DFT results

formula, symmetry, functional, net magnetization [μB per atom]
RuSb, No. 198, DFT-r2SCAN, 0.00
Ge3BO3N3, No. 176, DFT-r2SCAN, 0.00
barium tellurite, No. 33, DFT-r2SCAN, 0.00
AlZnRbP2, No. 62, DFT-r2SCAN, 0.00